Br6 Ca1 Cr1 K1 (P-31c) by r²SCAN+U+rVV10 -> magnetic moment on the chromium atom 2.92 μ_B
La2Zn4SnGe3 (P-4m2), 119Sn Mössbauer spectrum by r2SCAN -> Sn Mössbauer isomer shift with respect to CaSnO3 or SnO2 2.06 mm/s, electric quadrupole splitting at the tin nucleus 1.38 mm/s, zz component of the Sn electric-field-gradient tensor in its principal axis system -16.6 ×10²¹ V/m², asymmetry parameter η of the Sn EFG tensor 0.00
In2 Mg1 Rh3 (P4/mmm) by r2SCAN -> ε1 at 633 nm -1.5, imaginary relative permittivity (2nk) at 633 nm 19
La2 Nd1 Rb3 S6 (C2/m) by r²SCAN+rVV10 -> mean net atomic charge of Rb from Bader analysis 0.80 e, mean net atomic charge of La from Bader analysis 1.92 e, mean net atomic charge of Nd from Bader analysis 1.97 e, mean net atomic charge of S from Bader analysis -1.37 e